Simulation summary

Crystal & Symmetry & System & Theory & Remark & Result \\
\hline
SiO2 on Si0.75Ge0.25(110) strained to Si & - & Si atom (bonded to 3 Si at 2.35 to 2.37 Å; 0.0 Å from the defect's centre; 0.6 Å into the Si0.75Ge0.25 from the interface) at a Si dangling bond (backed by three Si, a centre of the Pb family) (charge -1; 0.6 Å into the Si0.75Ge0.25 from the interface) in a stack & r2SCAN ΔSCF on HSE06 geometries & atoms' shifts narrowly missed their lab check; one small model of the interface; the frozen core made Si's shifts 12% too large in test molecules & Si 2p core-level shift relative to the same atom in the defect-free structure -1.52 eV \\
Si4O5N2 on Si(001) & - & Si atom (bonded to 1 O at 1.62 Å, 2 N at 1.70 to 1.78 Å and 1 Cl at 2.07 Å; bonded to the added Cl; 4.1 Å into the amorphous Si4O5N2 from the interface) at a Si dangling bond (backed by two N and one O) with added Cl (charge 0; 4.2 Å into the amorphous Si4O5N2 from the interface) in a stack & HSE06 ΔSCF & atoms' shifts narrowly missed their lab check; one small model of the interface; the frozen core made Si's shifts 12% too large in test molecules & Si 2p core-level shift relative to the same atom in the defect-free structure 0.88 eV \\
nitrided SiO$_{2}$/4H-SiC(11$\bar{2}$0) & - & Si atom (bonded to 4 C at 1.88 to 1.94 Å; 3.4 Å from the defect's centre; 3.7 Å into the 4H-SiC from the interface) at interstitial H (charge +1; 3.3 Å into the 4H-SiC from the interface) in a stack & r2SCAN ΔSCF on HSE06 geometries & atoms' shifts narrowly missed their lab check; one small model of the interface; the frozen core made Si's shifts 12% too large in test molecules & Si 2p core-level shift relative to the same atom in the defect-free structure 0.51 eV \\
zinc-blende AlAs & F-43m & Si on Al's site next to interstitial H, charge 0, atom: Si with 1 H at 1.55 Å and 4 As at 2.39 to 2.84 Å, part of the defect & r2SCAN ΔSCF & such values missed their lab check; one k-point can split like atoms by about 0.3 eV; the frozen core may make Si's shifts 10 to 20% too large; less sure, as charge may have moved towards the hole & Si 2p binding energy minus that of silicon substituting for aluminum in charge state +1 -0.76 eV; Si 2p XPS shift due to final-state effects (referenced to silicon substituting for aluminum in the +1 charge state) 0.07 eV \\
zinc-blende GaAs & F-43m & Si on As's site next to Si on Ga's site, charge 0, atom: Si with 1 Si at 2.34 Å and 3 As at 2.40 to 2.41 Å, part of the defect & HSE06 ΔSCF on r2SCAN geometries & such values missed their lab check; one k-point can split like atoms by about 0.3 eV; the frozen core may make Si's shifts 10 to 20% too large & Si 2p binding energy minus that of silicon substituting for gallium in charge state +1 -0.66 eV \\
4H-SiC & - & interstitial Pt atom (Pt$_{\mathrm{i}}$), 4H polytype, charge 0, atom: Si with 3 C at 1.79 to 2.05 Å and 1 Pt at 2.13 Å, 2.1 Å from the defect & HSE06 ΔSCF on r2SCAN geometries & such values missed their lab check; the frozen core may make Si's shifts 10 to 20% too large & ΔE$_{B}$(Si 2p) relative to the same site in the perfect lattice -0.19 eV; ΔE$_{B}$(Si 2p) relative to the perfect-crystal Si site average -0.21 eV \\
La-doped HfO2/SiO2 on Si(001) & - & Si atom (bonded to 1 F at 1.59 Å, 1 O at 1.64 Å and 2 Si at 2.36 Å; bonded to the added F; 0.5 Å into the Si from the Si/SiO2 interface at the channel's lower face) at a Si dangling bond (backed by two Si and one O) with added F (charge 0; 0.2 Å into the amorphous SiO2 from the Si/SiO2 interface at the channel's lower face) in a stack & r2SCAN ΔSCF on HSE06 geometries & atoms' shifts narrowly missed their lab check; one small model of the interface; the frozen core made Si's shifts 12% too large in test molecules & Si 2p core-level shift relative to the same atom in the defect-free structure 0.84 eV \\
Si$_{3}$N$_{4}$/GaN stack with interfaces on the polar GaN faces & - & Si atom (bonded to 4 N at 1.72 to 1.94 Å; 0.0 Å from the defect's centre; 0.6 Å into the amorphous Si3N4 from the interface at the N face (000-1) of GaN) at a Si dangling bond (backed by three N) (charge +1; 0.6 Å into the amorphous Si3N4 from the interface at the N face (000-1) of GaN) in a stack & HSE06 ΔSCF & atoms' shifts narrowly missed their lab check; one small model of the interface; the frozen core made Si's shifts 12% too large in test molecules & Si 2p core-level shift relative to the same atom in the defect-free structure 1.01 eV \\
a-SiO$_{2}$ between two Mo(110) contacts (1.8 extra O/nm²) & - & Si atom (bonded to 4 O at 1.57 to 1.67 Å; 3.0 Å from the defect's centre; 4.5 Å into the amorphous SiO2 from the electrode's outer plane) at Mg on Si's site (3.2 Å into the amorphous SiO2 from the electrode's outer plane) in a stack & PBEsol ΔSCF on r2SCAN geometries & atoms' shifts narrowly missed their lab check; one small model of the interface; the stack has a lower, rebuilt form; includes a wider rearrangement of the stack; the shift's zero is unsure by a few tenths of an eV; the frozen core made Si's shifts 12% too large in test molecules & ΔE$_{B}$(Si 2p) relative to the mean E$_{B}$ 3 to 5.5 Å from the metal in amorphous SiO$_{2}$ without the defect -0.47 eV; initial-state binding-energy shift ΔE$_{init}$ of Si 2p w.r.t. the site average in pristine a-SiO$_{2}$ at a distance of 3 to 5.5 Å from the metal -0.54 eV; final-state term of ΔE$_{B}$(Si 2p) relative to the mean E$_{B}$ at 3–5.5 Å from the metal in defect-free amorphous SiO$_{2}$ 0.07 eV \\
orthorhombic Hf0.5Zr0.5O2(100) on amorphous SiO2 & - & Si atom (bonded to 4 O at 1.57 to 1.65 Å; 3.5 Å from the defect's centre; 0.9 Å into the amorphous SiO2 from the interface) at an O vacancy with 2 Al in place of Hf and Zr beside it (charge 0; 1.1 Å into the orthorhombic Hf0.5Zr0.5O2 from the interface) in a stack & HSE06 ΔSCF & atoms' shifts narrowly missed their lab check; one small model of the interface; the alloy is an ordered stand-in; the frozen core made Si's shifts 12% too large in test molecules & Si 2p core-level shift relative to the same atom in the defect-free structure 0.28 eV \\
SiO$_{2}$-on-Si$_{3}$N$_{4}$ structure & - & added Si atom (bonded to 1 H at 1.45 Å, 2 N at 1.71 Å and 1 Si at 2.29 Å; 5.8 Å into the amorphous Si3N4 from the interface) at interstitial Si (charge -2; 5.8 Å into the amorphous Si3N4 from the interface) in a stack & PBEsol ΔSCF on HSE06 geometries & atoms' shifts narrowly missed their lab check; one small model of the interface; includes a wider rearrangement of the stack; a bond of the stack has broken; the frozen core made Si's shifts 12% too large in test molecules & Si 2p chemical shift from the average binding energy in the bulk-like region of the amorphous Si$_{3}$N$_{4}$ in the absence of the defect -2.32 eV; Si 2p initial-state shift with respect to the average binding energy in the interior of the amorphous Si$_{3}$N$_{4}$ without the defect -2.11 eV; core-hole relaxation contribution to the Si 2p chemical shift vs. the defect-free a-Si$_{3}$N$_{4}$ interior average -0.21 eV \\
(001) silicon with a nitrided SiO$_{2}$ dielectric & - & Si atom (bonded to 2 N at 1.73 to 1.75 Å and 2 Si at 2.34 to 2.36 Å; bonded to the added N; 1.2 Å into the Si from the interface) at a regular Si-Si bond with added NH (charge 0; 0.8 Å into the Si from the interface) in a stack & PBEsol ΔSCF on HSE06 geometries & atoms' shifts narrowly missed their lab check; one small model of the interface; the frozen core made Si's shifts 12% too large in test molecules & Si 2p core-level shift relative to the same atom in the defect-free structure 0.25 eV; initial-state contribution to the Si 2p core-level shift relative to the same atom without the defect -0.04 eV; final-state contribution to the Si 2p core-level shift relative to the same atom without the defect 0.29 eV \\
SiO$_{2}$ on InGaZnO$_{4}$ (both amorphous, model 2) & - & Si atom (bonded to 3 O at 1.61 to 1.62 Å and 1 N at 1.69 Å; bonded to the added N; 5.2 Å into the amorphous SiO2 from the other interface) at an O vacancy with added NH (charge 0; 6.3 Å into the amorphous SiO2 from the interface) in a stack & HSE06 ΔSCF & atoms' shifts narrowly missed their lab check; one small model of the interface; the frozen core made Si's shifts 12% too large in test molecules & Si 2p core-level shift relative to the same atom in the defect-free structure -0.42 eV \\